Simulation summary

In2SbI [P63mc], sheet, 1 layer by r2SCAN+D3(BJ) -> mean NN distance 2.924 angstrom, thickness d from the bottommost to the topmost atom 5.548 angstrom, unit-cell parameter a 4.581 angstrom
orthorhombic ScNbB2(1 0 0) slab [Pmn21, #31], 9.5 Å thick layer by PBE -> surface energy γ 2.50 J/m2
cubic MgLaAuAl [F-43m, #216] by PBE -> unit-cell parameter a 7.194 angstrom
ilmenite-type MgSnO3 by PBEsol -> volume per atom 11.6 Å3/atom